DFT results

compound	case	functional	remark	result
a free-standing (100) film of 5 cation layers cut from polar orthorhombic (Pmn21) HfO2	indexed on a 3.4 × 5.1 × 3.8 Å cell, bare	HSE06 on r2SCAN+rVV10 geometries	not checked against measurements	surface energy (mean of both faces) 1.89 J/m²; energy relative to the bulk monoclinic (P21/c) phase 1051.3 meV per cation; energy of the crystal that it was cut from relative to the bulk monoclinic (P21/c) phase 135.6 meV per cation; magnitude of the difference between its faces' vacuum levels 0.00 eV
freestanding (010)-oriented Hf₀.₅Zr₀.₅O₂ thin film 8 cation layers thick, cut from the ferroelectric orthorhombic Pca2_1 phase	polar axis [001], Hf planes alternating with Zr planes, O → 2 F substitution at a coverage of 2 per 27 Å² on each surface	r2SCAN on r2SCAN+rVV10 geometries	not checked against measurements	surface energy (mean of both faces, relative to the crystal and free HF and H2O at 0 K) -1.22 J/m²; energy relative to the bulk monoclinic (P21/c) phase and free HF and H2O at 0 K -198.9 meV per cation; energy of the crystal that it was cut from relative to the bulk monoclinic (P21/c) phase 54.6 meV per cation; energy change from the bare film (per O replaced by 2 F, taking up HF and giving off H2O, negative if favorable) -2.640 eV; magnitude of the difference between its faces' vacuum levels 0.00 eV
unsupported 8-cation-layer ZrO₂ (1̄11) slab cleaved from the monoclinic P21/c phase	H₂O adsorbed on both faces, 4 per 44 Å² on each	r2SCAN on r2SCAN+rVV10 geometries	the same calculation in r2SCAN+rVV10 missed its lab check	surface energy (mean of both faces, relative to the crystal and free H2O at 0 K) -0.42 J/m²; energy change from the bare film (per H2O taken up, negative if favorable) -1.080 eV